With r²SCAN, we obtain for a TiPd12(1 0 0) slab in No. 204 a surface energy of 1.66 J/m².